Crystal & System & Theory & Remark & Principal ¹⁸³W hyperfine coupling constant (smallest in magnitude) [MHz] & Intermediate-magnitude principal value of A(¹⁸³W) [MHz] & Largest-magnitude ¹⁸³W HFC principal component [MHz] \\
\hline
monoclinic HfO$_{2}$ & scandium dopant on a hafnium site complexed with a tungsten dopant on a hafnium site (ScHf–WHf), charge 0, spin 1/2, about C1 symmetry, nucleus: W with 7 O at 1.90 to 2.22 Å, part of the defect and with the most spin & hybrid DFT (HSE06) & transition-metal guests' couplings missed their lab check; much of the isotropic part may be the PAW potential's error; the PAW potential made test molecules' isotropic parts too large; the orbital term is left out, and may be large; the isotropic part lacks core polarization; in a test radical the isotropic part was over 25% off the all-electron value & -103 & -183 & -233 \\